## ScCoH3 in Cmcm, (100) surface, 6.9 Å film
r²SCAN results
surface formation energy: 1.73 J/m2

## AuAgIn4 in P4/mmm, neutral Ag vacancy, 24-atom cell
r²SCAN results
average DOS within approximately ±0.4 eV of the Fermi level: 0.354 states/eV per atom

## trigonal K$_5$NaP$_2$ in P3m1
SevenNet-0 (machine-learned potential) results
remark: doubtful: the cell is unstable against strain in DFT
bulk elastic modulus: 16 GPa

## triclinic Au$_5$Ag$_2$In$_6$Sb$_2$ in P1, lead substituting for indium (site 4 of 6), 1 in 12
WC results
average DOS within approximately ±0.4 eV of the Fermi level: 0.328 states/eV per atom

## monoclinic Ga$_5$Al$_3$P$_5$As$_3$ in Pm, selenium substituting for phosphorus (site 5 of 5), 1 in 10
GGA-PBEsol results
ΔE$_{sub}$: 0.34 eV

## tetragonal Ag$_8$In in I4/mmm
r2SCAN+D3(BJ)-ATM results
volume: 17.5 Å^3/atom

## trigonal HfTiN in P3m1
r²SCAN results
a: 3.124 Å
unit-cell edge length c: 4.966 Å

## Na2LaSbS4 in P2/m
r2SCAN+D3(BJ)-ATM results
volume: 23.8 Å^3/atom

## trigonal HfZrO in P3m1
HSE results
theoretical E$_{gap}$: 0.00 eV

## triclinic Ca$_2$MoN$_3$ in P-1, oxygen substituting for nitrogen (site 2 of 3), 1 in 18
r²SCAN results
theoretical largest eigenvalue gap in the neighborhood of the Fermi level: 0.932 eV
theoretical E$_{LUMO}$ − E$_{HOMO}$: 0.000 eV

## cubic PtGe$_2$ in Fm-3m
GGA-PBEsol results
remark: without LO-TO splitting
highest phonon wavenumber at q = 0 (without LO–TO splitting): 171 cm⁻¹

## AgS2 in Cc, neutral S vacancy (site 4 of 4), 36-atom cell, S-rich
GGA-PBEsol results
formation energy: 0.40 eV